compound, case, theory, remark, energy of the initial state with respect to the neutral site plus free H₂ [eV], ETS relative to neutral site + H₂(g) [eV], EFS relative to neutral site + H₂(g) [eV]
O vacancy near the Al₂O₃/As-terminated In₀.₅Ga₀.₅As(001) interface, "1.8 Å into the amorphous Al2O3 from interface 1, the upper As-terminated (001) face of In0.5Ga0.5As against Al2O3, total charge 0, reaction: the O vacancy + H2 → 2 H on its cations", RPBE, one path at one site in one model; not checked against measurements, 1.08, 1.25, -0.50
"O-vacancy defect near the SiO₂/Si₀.₂₅Ge₀.₇₅(001) interface, Si₀.₂₅Ge₀.₇₅ strain-free", "5.4 Å into the amorphous SiO2 from interface 1, total charge 0, reaction: Si-Si + H2 → Si-H + H-Si", r²SCAN, one path at one site in one model; may include a change elsewhere in the stack; not checked against measurements, 0.16, 2.30, -0.91
an O vacancy near the interface of amorphous SiO2 on monolayer MoS2, "8.0 Å into the amorphous SiO2 from interface 1, total charge 0, reaction: Si-Si + H2 → Si-H + H-Si", RPBE, one path at one site in one model; may include a change elsewhere in the stack; not checked against measurements, 0.51, 2.38, -0.71
O vacancy near the amorphous SiO₂/β-Ga₂O₃(2̄01) interface, "2.9 Å into the β-Ga2O3 from interface 1, total charge 0, reaction: the O vacancy + H2 → 2 H on its cations", HISS, one path at one site in one model; not checked against measurements, 0.33, 0.82, -0.92